crystal, space group, theory, result
As2 Ba2 Co2 N1, P-1, DFT-r2SCAN, elastic constant (C24) 0.6 GPa; elastic constant (C25) 2.5 GPa; elastic constant (C26) -3.6 GPa; elastic constant (C34) 5.6 GPa; elastic constant (C35) 1.0 GPa; elastic constant (C36) 2.7 GPa
Hg1 O6 Pb1 Ti2, C2/c, DFT-r2SCAN, "electrons per atom (filled shells, Ti 3d) 2.0; band centre from the valence band top (filled shells, Ti 3d) -3.48 eV; electrons per atom (filled shells, O 2p) 4.9; band centre from the valence band top (filled shells, O 2p) -2.82 eV"
BaSrInSbO6, F-43m, DFT-r2SCAN, nearest neighbours (Sb–O) 1.98 Å; nearest neighbours (In–O) 2.13 Å; nearest neighbours (Ba–O) 2.91 Å; nearest neighbours (Sr–O) 2.91 Å
Co2 Ir1 Nb1, Cmcm, DFT-r2SCAN, log moment slope with log volume 2.75; hydrostatic bulk modulus 218 GPa
Rb2Sr2UO6, C2/m, DFT-r2SCAN, hole mass (along b) 5.5 m_e; hole mass (at 4° from [101]) 5.8 m_e; hole mass (along [10−1]) 8.6 m_e
Al3 Ca2 Ga1 Ir2, Cm, DFT-r2SCAN, shear modulus 41.1 GPa; Young's modulus 101 GPa; Poisson ratio 0.23; density 6.41 g/cm³; hydrostatic bulk modulus 59.4 GPa; universal anisotropy index 0.81
Li3ErY2Se6, C2/m, DFT-r2SCAN, distance to the next valence band 0.01 eV
Ag1 Bi1 Mo4 O14, I4, r2SCAN shifted to the HSE06 gap + spin-orbit coupling, refractive index at 589 nm (across c) 2.11; refractive index at 589 nm (along c) 2.14
Cl2 F2 In2 Zn1, C2/m, r2SCAN+rVV10, "electrons per atom (filled shells, Zn 3d) 10; band centre from the valence band top (filled shells, Zn 3d) -6.56 eV; electrons per atom (filled shells, In 5s) 1.7; band centre from the valence band top (filled shells, In 5s) -2.53 eV; electrons per atom (filled shells, In 5p) 0.7; band centre from the valence band top (filled shells, In 5p) -3.75 eV"
O2 Ra1 Sr1, R-3m, DFT-r2SCAN, nearest neighbours (Sr–O) 2.64 Å; nearest neighbours (Ra–O) 2.81 Å
CaCu2F12, P-4m2, r2SCAN + spin-orbit coupling, r2SCAN gap with the coupling 0.60 eV
Ag1 Ca2 F8 La1, I4/mmm, DFT-r2SCAN, formation energy -3.78 eV per atom
La2 Ni1 Pd1 Zn4, Amm2, DFT-r2SCAN, resistivity times mean free path along worst axis 25.7 ×10⁻¹⁶ Ω m²
Ag2 Br4 Fe1, I-42m, r2SCAN+U+rVV10, electron density of states mass 0.48 m_e; effective density of conduction states at 300 K 8.4e+18 per cm³; distance to the next conduction band of its spin 0.28 eV; hole mass 1.9 m_e; hole density of states mass 2.5 m_e; effective density of valence states at 300 K 1e+20 per cm³
TaMn2Pt3, P4/mmm, DFT-r2SCAN, log moment slope with log volume 0.49; hydrostatic bulk modulus 199 GPa
YMn4Ga8, I4/mmm, DFT-r2SCAN, states at the Fermi level 0.44 per eV per atom
Al3 Ca8 Fe5 O20, P1, r2SCAN+U shifted to the HSE06 gap, refractive index at 589 nm (along a) 1.93; refractive index at 589 nm (along c) 1.94; refractive index at 589 nm (perpendicular to the ac plane) 2.04
Cl4 F2 Rb2 Re1, C2/m, DFT-HSE06, theoretical band gap 2.94 eV
Cs1 F4 Mn1, P4/n, r2SCAN+U, mean Bader charge (Cs) 0.94 e; mean Bader charge (Mn) 2.04 e; mean Bader charge (F) -0.75 e
La2NiB10, Pbam, DFT-r2SCAN, reflectance (450 nm) 32 %; reflectance (550 nm) 39 %; reflectance (633 nm) 43 %; reflectance (650 nm) 44 %
Ba1 Mn3 O24 Sr7 Ti5, Cm, r2SCAN+U, "electrons per atom (filled shells, Ba 5p) 5.9; band centre from the valence band top (filled shells, Ba 5p) -10.07 eV; electrons per atom (filled shells, Mn 3d) 4.8; band centre from the valence band top (filled shells, Mn 3d) -4.25 eV; electrons per atom (filled shells, Ti 3d) 1.9; band centre from the valence band top (filled shells, Ti 3d) -3.40 eV"
Ni4 Si1 Sm1, Cmmm, DFT-r2SCAN, volume 13.6 Å³ per atom
Ga3 Mg1 Sn4 Sr2, P-4m2, DFT-r2SCAN, permittivity at 633 nm (ε1) 7.8; permittivity at 633 nm (ε2) 27
Al1 Ge2 Ru3 Sc3, P-62m, DFT-r2SCAN, interband ε2 (0.5 eV) 4.7; interband ε2 (0.75 eV) 7.9; interband ε2 (1 eV) 26; interband ε2 (1.25 eV) 26; interband ε2 (1.5 eV) 24; interband ε2 (2 eV) 19